First-principles data

crystal & method & remark & ΔE of reaction with adsorbates at infinite separation [eV] \\
\hline
the reaction Mo(cyclo[CCHCHCHCHCH])(C6H6)* → Mo(C6H6)* + cyclo[CCHCHCHCHCH]* on Mo(111) & rev-vdW-DF2 & this method puts whole depositions too far uphill & -0.22 \\
the reaction CHCHC(O)CHC* + O* → CCHC(O)CHC* + OH* on Ru(0001) & RPBE//rev-vdW-DF2 & not checked against measurements & 0.40 \\